formula, space group, case, lab value, theory, remark, ε_s
SrCa₂N₂, P3̄m1, -, -, DFT (PBEsol), -, 28.0
silica, I4̄2d, "+3% uniaxial strain along [110], other dimensions held", "unstrained SiO2 (amorphous, vitreous silica): static permittivity 3.8 (293 K)", r2SCAN meta-GGA, -, 3.7
Ti2CN4, P-3m1, -, -, DFT (PBEsol), -, 29.9
tetragonal PbTiO3, P4mm, +1.5% shear strain between [001] and [100], "unstrained PbTiO3 (tetragonal perovskite, P4mm): static permittivity 200 (298 K)", DFT (PBEsol), doubtful: two programs disagree under PBEsol, 61.3